Mg3Pd3InSb2 [P3m1] by r²SCAN => formation energy -0.61 eV/atom
Ge4NaRb3 [P-4m2] by HSE06 => theoretical least direct gap 0.91 eV
ScTeI [P21/m] by r2SCAN+D4, averaged at 300 K => mean hole mass 0.73 mₑ
STl [I4/mcm] by PBE => formation energy -0.21 eV/atom; vs measured: formation enthalpy = -52.72 kJ/mol (298 K)